Calculated properties

Pca2_1 HfO2 (001) slab in vacuum (6 cation layers), polar axis: c, cell area: 26 Å², HF uptake: 1 per face per cell, face labels: as-cut polarization / r2SCAN+rVV10 (remark: not checked against measurements; the film left that phase as it relaxed, and what it became depends on the search) / excess stress per surface in the direction of the 5.01 Å cell edge (positive values tensile) -2.82 N/m / excess stress per surface transverse to the 5.01 Å cell edge (positive values tensile) 2.09 N/m / absolute excess shear stress per surface along the 5.01 Å lattice vector 1.07 N/m